Crystal; System; Theory; Remark; Quadrupole coupling eQVzz/h of ⁵³Cr [MHz]
zinc-blende silicon carbide; point defect Cr(Si), 3C polytype, charge 0, spin 1, about Td symmetry, nucleus: Cr with 4 C at 1.95 Å, part of the defect and with the most spin; r2SCAN on HSE06 geometries; not checked against measurements; 0.00
sinoite (disilicon dinitride oxide); point defect Cr(Si), charge -2, spin 2, about C1 symmetry, nucleus: Cr with 1 O at 1.90 Å and 3 N at 1.97 to 2.10 Å, part of the defect and with the most spin; DD-PBE0 on HSE06 geometries; "not checked against measurements; the sign means little, as η is near 1"; 16.6